{"compound": "the aqueous cleavage of the V-O bond of VO(OH)2-OVO(OH)2 (a cluster model of V2O5) by HF with H3O⁺", "system": "3 further explicit waters, etchant at 1 mol/L, its parts already together, a path on which the metal first binds the new group", "method": "ωB97M-V/SMD//B3LYP-D4", "remark": "this method missed its lab check; includes the metal's uptake of water; the metal may hold too few waters; forms with a further bridge, which can be much lower, were left out", "Gibbs energy of the product complex relative to the separated reactants (25 °C) [kJ/mol]": 19.4}
{"compound": "gas-phase dissociative electron attachment e⁻ + MnMe → Mn + CH3⁻", "method": "ωB97M-V//ωB97X-D3(BJ)", "remark": "not checked against measurements; a ground state's spin is unsure", "thermochemical threshold energy at 0 K [eV]": 1.13}
{"compound": "*CH3NHCH → *CH3NHC + *H over Ru(10-11)", "method": "optB88-vdW//rev-vdW-DF2", "remark": "not checked against measurements", "reaction energy (each species adsorbed separately) [eV]": -0.52}
{"compound": "amorphous oxide with a metal composition of In:Ga:Zn = 5:1:3", "system": "In atom (bonded to 5 O; 3.16 Å from the defect) at interstitial H (charge -1; as a hydroxyl; nearest metals Zn at 2.6 Å, In at 2.6 Å, Zn at 3.0 Å, In at 3.0 Å and In at 3.2 Å)", "method": "LAK on r2SCAN geometries", "remark": "such values missed their lab check, which had only other elements; a learned potential made the glass; it may ionize in a larger cell; metals trap two of the electrons, and in HSE06 such forms are almost never as stable as charge +1; includes a lasting rearrangement of the glass", "quadrupole coupling C_Q of ¹¹⁵In [MHz]": -173}
{"compound": "elementary step CH3NH2* + * → CH3NH* + H* on Mo3Si(110) with Si termination", "method": "optB88-vdW//rev-vdW-DF2", "remark": "the same calculation in rev-vdW-DF2 missed its lab check", "activation barrier from the adsorbed reactant [eV]": 1.43, "energy of the transition state relative to the gas-phase reactant [eV]": 0.13}
{"compound": "wurtzite AlN(0001) sandwiched between short-circuited Hf(0001) electrodes", "system": "8 cation planes thick, hcp Hf strained to fit the film, single domain", "method": "r2SCAN+rVV10", "remark": "this method missed its lab check; an interface reacted; includes any change in the interface's bonding", "change in the electron barrier on polarization switching (pointing away from the electrode minus toward it) [eV]": -0.41, "change in the electron barrier on polarization switching (pointing away from the electrode minus toward it, scaled to a thick film) [eV]": -0.41, "effective screening length [Å]": -0.013}
{"compound": "gas-phase reaction As(NEt2)3 + NH3 → As(NH2)(NEt2)2 + HNEt2", "method": "ωB97M(2)//PBE0-D3(BJ)", "remark": "not checked against measurements", "reaction enthalpy at 298 K [kJ/mol]": 6.2}
{"compound": "amorphous HfO2 with 6.7 F per nm²", "system": "reaction Hf* + 4 F* + HNMe2(g) → Hf vacancy + HfF3(NMe2)(g) + HF(g) at a top Hf atom (originally bonded to 5 F and 1 O), 1.19 nm² cell", "method": "HSE06-D3(BJ)//r2SCAN+rVV10", "remark": "r2SCAN+rVV10 missed its lab check on which materials etch; one patch of a glass that a learned potential made; the surface is metastable, as it has a lower form", "overall reaction energy per atom removed [eV]": 5.02}
{"compound": "gas-phase EI fragmentation HfFCl + e⁻ → [HfF]⁺ + Cl + 2e⁻", "method": "ωB97M-V//ωB97X-D3(BJ)", "remark": "not checked against measurements; spin-contaminated", "thermochemical threshold energy at 0 K [eV]": 12.17}
{"compound": "Au4 cluster on Pt(111)", "system": "adsorption only, no surface reaction", "method": "RPBE", "remark": "the same calculation in r2SCAN+rVV10 missed its lab check; a larger cell may hold a lower, longer shape", "energy of the heaped or upright form less the flat-lying form [eV]": 0.07}
{"compound": "gaseous Cu(NH2)(acac)", "system": "name: (acetylacetonato)(amido)copper", "method": "ωB97M-V//ωB97X-D3(BJ)", "change in the anion's energy on relaxing from the neutral's geometry [eV]": -0.66}
{"compound": "BMe3 adsorbed on bare Ir(111)", "system": "coverage 0.98 per nm², reacted: split into BC2H6 (on Ir) and CH3 (on Ir), 1 B-C bond opened", "method": "vdW-DF2", "remark": "the same calculation in r2SCAN+rVV10 missed its lab check; other products may be lower", "reactive adsorption energy from the gas (negative if exothermic) [eV]": -0.32}
{"compound": "dissociation step *Ni(CO)4 → *Ni(CO)3 + *CO on the (110) facet of NiAl terminated by both Al and Ni", "method": "harmonic transition-state theory on optB88-vdW//rev-vdW-DF2", "remark": "the same calculation in rev-vdW-DF2 missed its lab check on barriers", "log10 of the forward rate constant in s⁻¹ (200 °C)": 10.3, "log10 of the forward rate constant in s⁻¹ (300 °C)": 10.7, "log10 of the forward rate constant in s⁻¹ (400 °C)": 10.9, "log10 of the backward rate constant in s⁻¹ (300 °C, per site at unit coverages)": -1.9, "log10 of the reaction probability per collision from the gas (300 °C)": -1.7}
{"compound": "interstitial O in amorphous In-Ga-Zn-O with an In:Ga:Zn atomic ratio of 2:3:1", "system": "at a site where it rests at charge 0 as a peroxide ion, with O bonded to Ga at 1.91 Å, In at 2.13 Å, and O bonded to Zn at 2.05 Å, In at 2.25 Å, In at 2.62 Å", "method": "HSE06 (relaxed in HSE06)", "remark": "a learned potential made the glass; not checked against measurements, and a related check on crystals missed; the RPA puts such levels lower in energy; one site in one model", "transition level below conduction band (0/-2) [eV]": 1.08}
{"compound": "NbP", "space_group": "I41md", "system": "free-standing 1.09 nm thick (112) film, 10 atomic layers, unlike faces with the top one Nb-terminated, 300 K, current along [11-1]", "method": "PBEsol + non-self-consistent spin-orbit coupling on rescaled r2SCAN geometries", "remark": "not checked against measurements; functionals differ widely on its moments", "ballistic conductance per width (Fermi level shifted by -0.2 eV) [G₀/nm]": 3.15, "ballistic conductance per width (Fermi level shifted by -0.1 eV) [G₀/nm]": 2.92, "ballistic conductance per width (Fermi level shifted by +0.1 eV) [G₀/nm]": 2.77, "ballistic conductance per width (Fermi level shifted by +0.2 eV) [G₀/nm]": 3.42}
{"compound": "LaPd2Ga2", "space_group": "P4/nmm", "system": "relaxed using the r2SCAN functional", "method": "LAK", "remark": "a lower, magnetic state may exist", "ballistic conductance per area (across the (001) plane) [×10¹⁵ S/m²]": 0.276, "ballistic conductance per area (across the (100) plane) [×10¹⁵ S/m²]": 0.712, "ballistic conductance per area (across the (110) plane) [×10¹⁵ S/m²]": 0.679, "ballistic conductance per area (across the (101) plane) [×10¹⁵ S/m²]": 0.666, "ballistic conductance per area (across the (111) plane) [×10¹⁵ S/m²]": 0.654}